Simulation summary

Al2Ta3C [P4_132] was studied in HSE06 (remark: doubtful: it includes the strain energy of another functional's geometry), where its formation energy equals -0.58 eV per atom. The (110) surface of Ni5Pt3 [P4/mmm] (film 7.5 angstroms in thickness) was studied in PBEsol, where its mean distance to the nearest neighbour equals 2.457 Å, its distance between the film's outermost nuclei equals 5.644 Å and its shortest distance between two atoms equals 2.355 Å. Within PET-OMAD-S (machine-learned potential), the Pd_Nb defect in D022 Al3Nb (1 out of 9) is found to have a substitution energy of 0.49 eV. The S_O defect (site 5 of 6) in SnZnMgO4 [Cm] (1 out of 16) was studied in revM11 (remark: doubtful), where its calculated widest gap near the Fermi level equals 6.949 eV. Within r2SCAN, the (110) surface of SrSb2 [P2_1/m] (film 9.5 angstroms in thickness) is found to have a mean distance to the nearest neighbour of 2.993 Å, a distance between the film's outermost nuclei of 8.515 Å and a shortest distance between two atoms of 2.747 Å. The neutral V_Co defect in Ni2Pt5CoFe2 [P2/m] (relative to the pure elements, supercell of 40 atoms) was studied in PBEsol, where its formation energy equals 1.14 eV. A neutral Rh-on-Ir antisite in Mg3Ir2RhSn3 [P-62m] (27-atom cell, from the pure elements) was studied in optPBE-vdW, where its formation energy equals -0.24 eV. Within HSE06, TaMoAs2 [P-3m1] is found to have a density of states within about 0.4 eV of the Fermi level of 0.353 states/eV per atom. Within LDA, ZnAuTi4C2 [P-6m2] is found to have a density of states within about 0.4 eV of the Fermi level of 0.750 states/eV per atom. Vanadium at the Cu position in T′-phase CuLa2O4 (1 out of 5) was studied in r2SCAN, where its density of states within about 0.4 eV of the Fermi level equals 0.102 states/eV per atom, its spin polarisation near the Fermi level equals 8.48 %, its net spin moment of the cell equals 0.992 μB and its largest spin moment on one atom equals 0.679 μB. The neutral Al_In defect in Al3InP2As2 [P3m1] (relative to the pure elements, supercell of 72 atoms) was studied in MACE-MPA-0 (machine-learned potential), where its formation energy equals -0.83 eV. Sc4SbTeS3 [Cm] was studied in PBEsol, where its volume equals 21.9 Å³ per atom. Mn2CuSe4 [Fd-3m] was studied in PBEsol+DMFT, where its largest lasting moment of a d shell in the paramagnet equals 3.627 μB and its largest instantaneous moment of a d shell equals 3.797 μB. Within rVV10, the neutral Mo_W defect (next to 3 Se and 3 Te) in MoW3Se4Te4 [P-6m2] (simulation box of 48 atoms) is found to have a calculated widest gap near the Fermi level of 0.471 eV and a calculated gap between filled and empty levels of 0.471 eV. Within r2SCAN, Ta substituting for Co in Heusler TiCo2Al [Fm-3m] (1 in 16) (remark: doubtful) is found to have a substitution energy of 2.64 eV. Within HSEsol+SOC, a (100) film of NbIr2Cu (about 8 Å thick ({110} on the underlying tetragonal axes), with Zn for the outermost Cu) is found to have a density of states within about 0.2 eV of the Fermi level of 0.630 states/eV per atom. Within PET-OMat-S (machine-learned potential), Pt substituting for Co (site 1 of 3) in Co5Ni3 [Cmmm] (1 in 20) is found to have a substitution energy of -0.20 eV. The (001) surface of MoTa2O6 [P4_2/mnm] (film 17.0 angstroms in thickness) was studied in PBEsol, where its work function equals 3.69 eV. The neutral V_Sb defect (site 2 of 5) in GaIn5PSb5 [Cm] (simulation box of 36 atoms) was studied in PBEsol, where its calculated gap between filled and empty levels equals 0.000 eV. Within rMS-RPBEl, the neutral V_Si defect in Nb2ScSi2 [P4/mbm] (simulation box of 30 atoms) is found to have a density of states within about 0.4 eV of the Fermi level of 0.660 states/eV per atom. Within OFR2, a neutral P vacancy (next to 2 Mo, 1 Nb and 3 Ta) in TaNbMoP3 [Cm] (36-atom cell, from the pure elements) (remark: doubtful: it includes the strain energy of another functional's geometry) is found to have a formation energy of 4.16 eV. Within r2SCAN+D3(BJ), the Ga_Si defect (site 5 of 5) in triclinic CaSi2O5 (1 out of 8) is found to have a net spin moment of the cell of 1 μB and a largest spin moment on one atom of 0.507 μB. Ga2AlB3N6 [P31m] was studied in LAK, where its volume equals 8.7 Å³ per atom. Within r2SCAN, PtPdMg4H8 [Cmmm] is found to have a density of states within about 0.4 eV of the Fermi level of 0.090 states/eV per atom and an energy of mixing from Mg2PdH4 and Mg2PtH4 in the I4/mmm structure of -0.873 meV/atom.